Computed values

Calculations on Ca3La3Cd2 (space group R-3m) with DFT-PBE (remark: doubtful: it includes the strain energy of another functional's geometry) yield a formation enthalpy of -0.1 eV per atom.
With DFT-PBEsol, we obtain for Al4PSb3 (space group I-42m) (remark: doubtful) a static dielectric constant ε0 of 13.
Calculations on the (010) surface of SiO2 (space group Cc) (8.7 Å film) with DFT-r2SCAN yield a VBM depth below vacuum of 6.7 eV. In experiments on SiO2 (amorphous), the ionisation energy is 9.4 eV.
Calculations on a neutral Pb vacancy in PbS (space group I4/mmm) (under +2.25% of biaxial strain in the (001) plane, 32-atom cell, Pb-rich) with DFT-PBE yield an E_form of 2.6 eV.
With DFT-PBEsol, we obtain for a free-standing 2D crystal of HfZrO4 a VBM depth below vacuum of 7.9 eV.
Calculations on Al4PSbAs2 (space group Pm) with PET-OMAD-S (machine-learned potential) yield a bulk modulus B of 65 GPa.
With WC, we obtain for wolframite-type ScTaO4(001) (10.1 Å thin film) a calculated smallest direct gap of 3.351 eV.
Calculations on the (110) surface of diamond cubic Si (space group Fd-3m) (3.9 Å film, hydrogen-capped) with DFT-PBE yield a VBM depth below vacuum of 5.1 eV.
Calculations on Bi substituting for Te in Mo2S3Te (space group P3m1) (1 in 4) with DFT (LDA) (remark: doubtful: it includes the strain energy of another functional's geometry) yield a substitution energy of 1.2 eV.
With RPBE, we obtain for LiB2C4(010) (space group Amm2) (3.9 Å thin film) a density of states within about 0.2 eV of the Fermi energy of 0.490 states/eV per atom.
Calculations on CeAgCuGe2(100) (space group I-4m2) (4.2 Å thin film) with DFT-PBE yield an average nearest-neighbor distance ⟨dNN⟩ of 2.597 Å, a vertical distance between the film's topmost and bottommost nuclei of 3.364 Å and a minimum interatomic distance of 2.429 Å.
Calculations on the (100) surface of Na5ClBr4 (space group I4/mmm) (8.4 Å film) with DFT-HSE06 yield a calculated bandgap of 4.8 eV.
With vdW-DF-cx, we obtain for a neutral Ge self-interstitial in Ge3Si5 (space group P3m1) (supercell size: 32 atoms, chemical potential limit: Ge-rich) (remark: doubtful: it includes the strain energy of another functional's geometry) an E_form of 2.8 eV.
With WC, we obtain for O substituting for N (next to 3 Sc and 3 Y) in Y2ScInN4 (space group R3m) (25% O) a calculated widest gap in the density of states around EF of 0.920 eV and a calculated gap between the highest occupied and lowest unoccupied levels of 0.000 eV.
With DFT-PBEsol, we obtain for a S dopant on a P site in Pb2PF (space group R-3m) (x_S = 12.5%) (remark: doubtful) a density of states within about 0.4 eV of the Fermi energy of 0.141 states/eV per atom.
With r2SCAN+D4, we obtain for NaCl-type NaH a bulk modulus B of 25 GPa. In experiments on NaH (Fm-3m), the bulk modulus is 19 GPa (NaCl).